Simulation summary

Compound; Space group; System; measured; Theory; Remark; Result
Mn3Ni9Ga4; P4/mmm; +1.6% biaxial strain in the (001) plane; -; DFT (PBE); -; theoretical band gap 0.0 eV
CuAl7; C2/m; -3.6% biaxial strain in the (001) plane; -; DFT (PBEsol); -; "density of states N(E) averaged over approximately EF ± 0.2 eV 0.361 states/eV per atom; ΔE vs. the undeformed cell 20.24 meV per atom; average in-plane stress (tensile positive) -5.985 GPa"
Ti2NbVSi4; Pmmm; +1.5% equibiaxial strain in (001); -; PET-MAD-S 1.6 (machine-learned potential); -; "ΔE vs. the undeformed cell 3.322 meV per atom; average in-plane stress (tensile positive) 2.446 GPa"
1T-HfS2; P-3m1; +2% [11-20] uniaxial strain; -; PBE+D3(BJ); -; volume per atom 22 A^3/atom
Ta4WZr2C7; Cm; -; -; r2SCAN+rVV10; doubtful: it includes the strain energy of another functional's geometry; heat of formation -0.7 eV atom⁻¹
ordered Ba0.5Ca0.5SnO3; P4/mmm; -; -; mBJ; doubtful; directional harmonic mean hole mass ⟨1/mh*⟩⁻¹ 2.009 mₑ
YNiC2; Amm2; -3% equibiaxial strain in (001); -; DFT-LDA; -; "density of states N(E) averaged over approximately EF ± 0.2 eV 0.357 states/eV per atom; average band velocity magnitude at EF 3.307 10⁵ m/s; ΔE vs. the undeformed cell 21.91 meV per atom; average in-plane stress (tensile positive) -10.36 GPa"
TiCu; R-3m; -; TiCu (amorphous): density 6.25 g/cm³; DFT (PBEsol); -; "unit cell dimension a 2.660 Å; c lattice constant 13.55 Å; calculated density 6.685 g/cm3; ⟨dNN⟩ 2.660 Å"
CaPbTi2O6; P4/mmm; at 2 GPa; -; DFT (PBEsol); -; "unit cell dimension a 5.479 Å; c lattice constant 3.872 Å; calculated density 6.271 g/cm3; ⟨dNN⟩ 2.094 Å; shortest Ca–neighbor distance in the first coordination shell 2.709 Å; maximum distance from Ca to its first-shell neighbors 2.740 Å"
Sr2HfSiO6; Fm-3m; -; -; r2SCAN+D3(BJ)-ATM; -; theoretical band gap 4.9 eV
ordered MgS0.5Se0.5; P-4m2; -; -; DFT (PBE); -; volume per atom 25 A^3/atom
2H-AgCoO2; P63/mmc; -; -; DFT (PBE); -; theoretical smallest direct gap 0.472 eV
ZnIn2Se4; Aem2; +2.4% equibiaxial strain in (001); -; PET-MAD-S 1.6 (machine-learned potential); -; "ΔE vs. the undeformed cell 4.580 meV per atom; average in-plane stress (tensile positive) 1.077 GPa"
GdCuInO4; I4mm; at 6 GPa; -; DFT (PBEsol); -; volume per atom 12 A^3/atom
ordered CdS0.25Se0.25Te0.5; Pmm2; -; -; DFT (PBE); doubtful; density of states N(E) averaged over approximately EF ± 0.2 eV 0.230 states/eV per atom
Si2GeN4; P2_1/m; +1% [010] uniaxial strain; -; DFT (PBEsol); -; me* 0.42 mₑ
Cu2CoSnSe4; C2; +2% equibiaxial strain in (001); -; DFT (PBE); -; "largest on-site spin moment 2.069 Bohr magnetons; ΔE vs. the undeformed cell 5.655 meV per atom; average in-plane stress (tensile positive) 1.974 GPa"
In3P2As; C222_1; -; -; PBEsol+D3; -; "isotropic aggregate VP 4.505 km/s; speed of sound (shear waves, polycrystal) 2.396 km/s; Debye temperature derived from elastic moduli 268.0 K"
K3Na2Cl5; Immm; -0.5% uniaxial strain along [010]; -; HSE06@PBE; -; theoretical smallest direct gap 6.422 eV
C15 ZrFe2; Fd-3m; -1.5% [110] uniaxial strain; unstrained ZrFe2 (MgCu2 type, Fd-3m): ordered moment 1.56 μB (for Fe); optB88-vdW; -; "density of states N(E) averaged over approximately EF ± 0.2 eV 1.054 states/eV per atom; DOS spin polarization near EF -18.38 %; largest on-site spin moment 1.632 Bohr magnetons"
TaP; I4_1md; -0.8% [100] uniaxial strain; -; DFT (r2SCAN); -; lowest zone-center optical phonon frequency (negative if imaginary) 141.3 cm⁻¹
Co2NiIn; I4/mmm; +2.4% equibiaxial strain in (001); -; PET-OMat-S (machine-learned potential); -; volume per atom 13 A^3/atom
Zr2AlC MAX phase; P6_3/mmc; -; -; DFT (PBE); -; density of states N(E) averaged over approximately EF ± 0.2 eV 0.327 states/eV per atom
Fe4Co3Ni; Pmm2; -1% equibiaxial strain in (010); -; SevenNet-l3i5 (machine-learned potential); -; "ΔE vs. the undeformed cell 2.433 meV per atom; average in-plane stress (tensile positive) -3.493 GPa"